Calculated properties

Crystal; System; Method; Result
Al substituting on the Mo site at the (211) twin interface in C11b-type MoSi2; most stable site, one solute atom per 0.85 nm²; r2SCAN; "minimum Al-Si distance from the solute 2.58 Å; minimum Al-Mo distance from the solute 2.90 Å; Q_Bader(Al solute) 1.77 e; Voronoi cell volume of the Al solute 15.8 Å3"
aluminum substituted for silicon at the (011) twin boundary in C54-structured TiSi2; most stable site, one solute atom per 1.13 nm², with a the shortest axis and c the longest; r2SCAN; "minimum Al-Si distance from the solute 2.51 Å; minimum Al-Ti distance from the solute 2.63 Å; Q_Bader(Al solute) 1.07 e; Voronoi cell volume of the Al solute 14.4 Å3"
Al substituting for W at the (103)[010] symmetric tilt grain boundary in C11b WSi2; most stable site, one solute atom per 1.00 nm²; r2SCAN; "minimum Al-Si distance from the solute 2.63 Å; minimum Al-W distance from the solute 3.14 Å; Q_Bader(Al solute) 2.05 e; Voronoi cell volume of the Al solute 14.2 Å3"